{"formula": "interstitial H near the interface of ZrO2/SiO2 on Si(001)", "case": "1.4 Å into the amorphous ZrO2 from interface 3, the second interface of SiO2 with ZrO2, bonded to 1 O at charge +1, bonded to 2 Zr at charge -1", "xc": "HSE06", "remark": "one site in one model; shallow levels aren't counted", "stable defect charge at EF − EV = 0, with EV that of Si [e]": 1, "stable charge state with the Fermi level at the conduction band minimum of Si [e]": -1}
{"formula": "V_Si–H complex near the interface of Si4O5N2 on Si(001)", "case": "in the silicon, 1.0 Å away from interface 1", "xc": "HISS", "remark": "one site in one model; shallow levels aren't counted; the passivant doesn't stay bonded at the defect; the defect moves or rebonds away from this site", "stable defect charge at EF − EV = 0, with EV that of Si [e]": 1, "stable charge state with the Fermi level at the conduction band minimum of Si [e]": -1}
{"formula": "an O vacancy near the interface of HfO2/SiO2 on Si(001)", "case": "0.1 Å into the amorphous SiO2 from interface 3, the second interface of SiO2 with HfO2, at a site bonded to 3 Hf", "xc": "HSE06", "remark": "one site in one model; shallow levels aren't counted", "stable defect charge at EF − EV = 0, with EV that of Si [e]": 1, "stable charge state with the Fermi level at the conduction band minimum of Si [e]": 0.00}
{"formula": "P_Si near the HfO2/Si(001) interface", "case": "d = 0.4 Å into Si, interface 1: upper Si(001)/HfO2", "xc": "TASK", "remark": "one site in one model; shallow levels aren't counted; includes a wider rearrangement of the stack", "stable defect charge at EF − EV = 0, with EV that of Si [e]": 1, "stable charge state with the Fermi level at the conduction band minimum of Si [e]": -1}
{"formula": "N on O's site near the interface of SiO2 on Si(001)", "case": "0.3 Å into the Si from interface 2, at a site bonded to 2 Si", "xc": "r2SCAN", "remark": "one site in one model; shallow levels aren't counted", "stable defect charge at EF − EV = 0, with EV that of Si [e]": 0.00, "stable charge state with the Fermi level at the conduction band minimum of Si [e]": -1}
{"formula": "N vacancy with 2 H atoms added near the interface between Si2N2O and Si(001)", "case": "in the silicon, 0.2 Å away from interface 1", "xc": "r2SCAN", "remark": "one site in one model; shallow levels aren't counted; the passivant doesn't stay bonded at the defect", "stable defect charge at EF − EV = 0, with EV that of Si [e]": 1, "stable charge state with the Fermi level at the conduction band minimum of Si [e]": 0.00}